[DD-PBE0 on HSE06 geometries] gallium phosphide (GaP), pair made of Si replacing Ga and a P-site vacancy, charge -1, spin 1/2, about C1 symmetry, nucleus: P with 4 Ga at 2.35 to 2.40 Å, 2.4 Å from the atom with the most spin, mean of 2 alike (remark: a lower, rearranged state exists): net spin on the atom (in its Voronoi cell) = 0.042 electrons
[CCSD(T)//ωB97X-D3(BJ)] dissociation of gaseous GeCl3(O2CH) into GeCl3 and O2CH (remark: not checked against measurements): bond dissociation energy at 0 K = 4.05 eV
[LAK on r2SCAN geometries] amorphous InGaZnO4 cooled from the melt at 3 K/ps, In atom (bonded to 6 O; to 7 O without the defect; 3.25 Å from the defect) at an O vacancy (charge +2; the missing O was bonded to 2 In and 1 Ga; nearest metals Ga at 2.3 Å, In at 2.5 Å, Zn at 2.6 Å, In at 2.9 Å and Zn at 3.2 Å) (remark: such values missed their lab check, which had only other elements; a learned potential made the glass; includes a lasting rearrangement of the glass): quadrupole coupling C_Q of ¹¹⁵In = -78 MHz
[LAK on r2SCAN geometries] amorphous ternary oxide containing gallium and zinc in a mole ratio of 2 to 1, O atom (bonded to 2 Ga and 2 Zn; 3.07 Å from the defect) at an O vacancy (charge 0; the missing O was bonded to 2 Ga and 1 Zn; nearest metals Zn at 1.3 Å, Ga at 1.6 Å, Ga at 2.8 Å, Ga at 3.2 Å and Ga at 3.5 Å) (remark: such values missed their lab check; a learned potential made the glass; includes a lasting rearrangement of the glass): quadrupole coupling C_Q of ¹⁷O = -3.69 MHz